TASK run on interstitial C near the interface of SiO2 on 4H-SiC(11-20), 0.8 Å into the amorphous SiO2 from interface 1, bonded to 1 C + 1 O at charge +2, bonded to 1 C + 1 O + 1 Si at charge 0 (remark: one site in one model; the same calculation in HSE06 missed its lab check) finished: transition level above valence band of 4H-SiC (+2/0) = 1.09 eV